Simulation summary

Si3H8* dissociation to SiH3SiHSiH3* and H* on the Co/Si-terminated CoSi(100) surface at a preadsorbed CH2CHCH2 coverage of 3.4 nm⁻², periodic surface cell of 1.17 square nanometres | harmonic transition-state theory on RPBE//rev-vdW-DF2 (remark: the layer rearranges into a higher form than its reference, and a lower one may exist) | log10 of the reverse rate constant in s⁻¹ at 300 °C, per site at unit coverages: 10.3 | log10 of the reactive uptake coefficient at 300 °C, excluding site blocking by the layer: -14.2